Computed values

We ran transition-state theory on optB88-vdW//r²SCAN+rVV10 (no better than guessing on published processes) on the initial uptake of tetrakis(dimethylamido)hafnium after the inhibitor butanal (100 Pa; a layer with a one-molecule gap in each cell wherever it stays) on bare W(110) surface relative to amorphous HfO<sub>2</sub> with 6.7 OH nm⁻² (precursor at 10 Pa) (remark: r2SCAN+rVV10 missed its lab check on sticking probabilities; first steps on ideal surfaces, not a film's selectivity; one patch of a glass that a learned potential made; the limits are for a further step that takes 1 s or no time; this approach missed its lab check on selectivity; uptake on HfO2 is rough; uptake on W(110) may be too high) and found that its lower limit of the common logarithm of the W(110)-to-HfO<sub>2</sub> uptake-rate ratio at 150 °C is -5.0, its lower limit of the common logarithm of the W(110)-to-HfO<sub>2</sub> uptake-rate ratio at 250 °C is -6.1, its lower limit of the common logarithm of the W(110)-to-HfO<sub>2</sub> uptake-rate ratio at 350 °C is -6.8, its upper limit of log10(R_W(110)/R_HfO<sub>2</sub>) for uptake at 150 °C is -2.7, its upper limit of log10(R_W(110)/R_HfO<sub>2</sub>) for uptake at 250 °C is -4.3 and its upper limit of log10(R_W(110)/R_HfO<sub>2</sub>) for uptake at 350 °C is -5.3.